First-principles data

We ran PBE on a (11-20)-oriented ordered Ga0.5Al0.5Sb surface (space group R3m) (4.3 Å slab) and found that its valence band maximum below the vacuum level is 4.80 eV.
When the (010) surface of In3P2As (space group Imm2) (6.4 Å film) is calculated with HSE06, the valence band maximum below the vacuum level is 5.40 eV.
When a (001)-oriented LaNbO4 surface (space group I41/a) (11.5 Å slab) is calculated with PBEsol, the valence band maximum below the vacuum level is 6.89 eV.
When a (010)-oriented Na2MnCl4 surface (space group Pbam) (6.0 Å slab) is calculated with PBE, the valence band maximum below the vacuum level is 5.40 eV.
When the (010) facet of gudmundite (FeSbS) (5.8 Å slab) is calculated with LDA (remark: doubtful), the valence band maximum below the vacuum level is 4.85 eV.
When Si substituting for Bi in a sheet of BiTeI (under +0.75% of biaxial strain in its plane, 8.33% Si) is calculated with HSE06 (remark: doubtful), the valence band maximum below the vacuum level is 5.67 eV.
When the (010) surface of BeCd4Se2Te3 (space group Cm) (4.3 Å film) is calculated with r²SCAN, the valence band maximum below the vacuum level is 5.87 eV.
We ran WC on a (11-20)-oriented CuPt-ordered InAs0.5Sb0.5 surface (8.9 Å slab) and found that its valence band maximum below the vacuum level is 4.68 eV.
We ran MS2 on a 2D form of Bi2ScSbSe2Te4 (space group Pm) (2-layer stack) and found that its valence band maximum below the vacuum level is 5.29 eV.
When the (100) surface of In3P2Sb (space group I-4m2) (4.4 Å film) is calculated with PBE, the valence band maximum below the vacuum level is 4.72 eV.
We ran HSE06@PBE on a 2D form of ZrSSe and found that its valence band maximum below the vacuum level is 6.37 eV.
When a (110)-oriented thortveitite-type In2Ge2O7 surface (5.2 Å slab) is calculated with PBE, the valence band maximum below the vacuum level is 7.26 eV.